DFT results

Q: What does PBE+U give for chromium heminitride [P-31m]?
A: The site-resolved spin magnetic moment of Cr is 2.94 Bohr magnetons.